According to r²SCAN, PtAl2 [No. 225] (C1 (fluorite) structure, hydrostatic pressure held at 8 GPa, pulled along [111] with the remaining stresses relaxed to that hydrostatic state, stress and strain zeroed after pressurization) has a H(ε = 1%) − H(ε = 0) in tension of 0.7 meV atom⁻¹, a H(ε = 2.5%) − H(ε = 0) in tension of 4.2 meV atom⁻¹, a H(ε = 5%) − H(ε = 0) in tension of 16.1 meV atom⁻¹ and a H(ε = 7.5%) − H(ε = 0) in tension of 35.2 meV atom⁻¹.

At the r²SCAN level, Al3Sc [No. 221] (L1₂ structure, superimposed hydrostatic pressure of 8 GPa, [111] tension, other stresses relaxed, stress and strain relative to the pressurized cell) shows a H(ε = 1%) − H(ε = 0) in tension of 1.2 meV atom⁻¹, a H(ε = 2.5%) − H(ε = 0) in tension of 7.4 meV atom⁻¹, a H(ε = 5%) − H(ε = 0) in tension of 27.9 meV atom⁻¹, a H(ε = 7.5%) − H(ε = 0) in tension of 58.9 meV atom⁻¹, a H(ε = 10%) − H(ε = 0) in tension of 98.6 meV atom⁻¹ and a H(ε = 12.5%) − H(ε = 0) in tension of 145.5 meV atom⁻¹.